Calculated properties

[r2SCAN on HSE06 geometries] alpha-Al₂O₃, Ag_{Al}, charge 0, spin 1, about C3 symmetry, nucleus: O with 4 Al at 1.84 to 2.00 Å, 4.2 Å from the atom with the most spin, mean of 3 alike (remark: in a test radical the isotropic part was over 25% off the all-electron value): ¹⁷O isotropic hyperfine coupling constant = -3.23 MHz, anisotropic ¹⁷O hyperfine coupling constant b (A∥ = a + 2b) = -1.33 MHz
[PBEsol on HSE06 geometries] monoclinic HfO₂, Lu_{Hf}, charge 0, spin 1/2, about C1 symmetry, nucleus: O with 3 Hf at 2.04 to 2.16 Å, 2.71 Å from the atom with the most spin (remark: a lower, rearranged state exists): ¹⁷O isotropic hyperfine coupling constant = -6.07 MHz, anisotropic ¹⁷O hyperfine coupling constant b (A∥ = a + 2b) = -14.5 MHz, electric quadrupole interaction constant eQV_zz/h of O-17 = -1.42 MHz, site spin magnetisation (Voronoi-cell integration) = 0.093 electrons
[r2SCAN on HSE06 geometries] baddeleyite (ZrO₂), Os_{Zr}, charge +2, spin 1, about C1 symmetry, nucleus: O with 1 Os at 1.93 Å and 2 Zr at 2.19 to 2.21 Å, 1.93 Å from the atom with the most spin (remark: in a test radical the isotropic part was over 25% off the all-electron value): ¹⁷O isotropic hyperfine coupling constant = -11.4 MHz, anisotropic ¹⁷O hyperfine coupling constant b (A∥ = a + 2b) = -9.83 MHz
[hybrid DFT (HSE06)] HfSiO₄ [I4₁/amd, no. 141], Sn_{Hf}, charge +1, spin 1/2, about C1 symmetry, nucleus: O with 1 Si at 1.61 Å, 1 Sn at 2.22 Å and 1 Hf at 2.26 Å, 2.52 Å from the atom with the most spin: ¹⁷O isotropic hyperfine coupling constant = -3.12 MHz, anisotropic ¹⁷O hyperfine coupling constant b (A∥ = a + 2b) = -8.39 MHz, electric quadrupole interaction constant eQV_zz/h of O-17 = 4.71 MHz, electric field gradient asymmetry parameter = 0.06, site spin magnetisation (Voronoi-cell integration) = 0.047 electrons, net s-electron spin within the atom's projector augmented-wave sphere = 0.001 electrons
[r2SCAN on HSE06 geometries] MgO, (N_{O} + Ti_{Mg}) complex, charge +2, spin 1/2, about C2v symmetry, nucleus: O with 1 Ti at 2.01 Å and 5 Mg at 2.14 to 2.23 Å, 4.01 Å from the atom with the most spin (remark: in a test radical the isotropic part was over 25% off the all-electron value): ¹⁷O isotropic hyperfine coupling constant = 2.10 MHz, anisotropic ¹⁷O hyperfine coupling constant b (A∥ = a + 2b) = 0.28 MHz
[r2SCAN on HSE06 geometries] cubic Y2O3 [Ia-3], N on O's site next to a vacancy of Y, charge 0, spin 1, on the Y site with 6 O at a mean 2.28 Å, about C1 symmetry, nucleus: O with 4 Y at 2.29 to 2.31 Å, 3.71 Å from the atom with the most spin (remark: in a test radical the isotropic part was over 25% off the all-electron value): ¹⁷O isotropic hyperfine coupling constant = -0.88 MHz, anisotropic ¹⁷O hyperfine coupling constant b (A∥ = a + 2b) = -0.60 MHz
[r2SCAN on HSE06 geometries] ordered Hf₀.₅Zr₀.₅O₂ [Pc, no. 7], (Sr_{Hf} + Ta_{Hf}) complex, polar orthorhombic phase, Hf and Zr in alternate (001) planes, charge 0, spin 1/2, about C1 symmetry, nucleus: O with 1 O at 2.08 Å, 2 Zr at 2.20 to 2.33 Å and 2 Hf at 2.21 to 2.24 Å, 2.08 Å from the atom with the most spin (remark: this charge is never the stable one; in a test radical the isotropic part was over 25% off the all-electron value): ¹⁷O isotropic hyperfine coupling constant = -87.1 MHz, anisotropic ¹⁷O hyperfine coupling constant b (A∥ = a + 2b) = -58.6 MHz
[r2SCAN on HSE06 geometries] hexagonal La₂O₃, Zn_{La}, charge -2, spin 1/2, about Cs symmetry, nucleus: O with 5 La at 2.38 to 2.90 Å, 3.13 Å from the atom with the most spin, mean of 3 alike (remark: this charge is never the stable one; in a test radical the isotropic part was over 25% off the all-electron value): ¹⁷O isotropic hyperfine coupling constant = -23.2 MHz, anisotropic ¹⁷O hyperfine coupling constant b (A∥ = a + 2b) = -4.09 MHz